First-principles data

We ran revPBE on the AuCuSn8 (100) surface (C222, No. 21) (t_film = 10.0 Å) and found that its density of states within about 0.2 eV of the Fermi level is 0.459 states/eV per atom.

We ran DFT-PBEsol on ordered W0.5Mo0.5N (Imm2, No. 44) and found that its density of states within about 0.2 eV of the Fermi level is 0.519 states/eV per atom.

We ran PW91 on the Ni2InBi (100) surface (Pmn2_1, No. 31) (t_film = 6.0 Å) and found that its density of states within about 0.2 eV of the Fermi level is 0.696 states/eV per atom.

We ran LDA (VWN) on a film, in (001) orientation, of Au (gold) (t ≈ 12 Å, outermost Au atoms replaced with In) and found that its density of states within about 0.2 eV of the Fermi level is 0.443 states/eV per atom.

When the Co2AlSi2 (0001) surface (P-3m1, No. 164) (t_film = 13.9 Å) is calculated with DFT-PBEsol, the density of states within about 0.2 eV of the Fermi level is 0.279 states/eV per atom.

When PdAuSn8 (C222, No. 21) is calculated with DFT-PBE (remark: doubtful), the density of states within about 0.2 eV of the Fermi level is 0.408 states/eV per atom.

We ran DFT-PBEsol on Pb2CGe (R3m, No. 160) and found that its density of states within about 0.2 eV of the Fermi level is 0.273 states/eV per atom and its mean Fermi velocity is 5.556 10⁵ m/s.

When the Co2ZrSi2 (100) surface (I4/mmm, No. 139) (t_film = 3.7 Å) is calculated with DFT (LDA), the density of states within about 0.2 eV of the Fermi level is 0.921 states/eV per atom.

We ran DFT (LDA) on the Ba2SrSi6 (010) surface (C2/m, No. 12) (t_film = 8.0 Å) and found that its density of states within about 0.2 eV of the Fermi level is 0.317 states/eV per atom.

We ran r2SCAN+rVV10 on a two-dimensional structure of mackinawite (ferrous sulfide) (P4/nmm, No. 129) (3 monolayers) (remark: doubtful) and found that its density of states within about 0.2 eV of the Fermi level is 0.485 states/eV per atom.

When the ordered W0.2Mo0.8 (010) surface (Fmmm, No. 69) (t_film = 4.4 Å) is calculated with DFT-PBEsol, the density of states within about 0.2 eV of the Fermi level is 0.991 states/eV per atom.

We ran DFT-PBEsol on the (10-10) surface plane of moncheite (platinum ditelluride) (t_film = 14.0 Å) and found that its density of states within about 0.2 eV of the Fermi level is 0.400 states/eV per atom.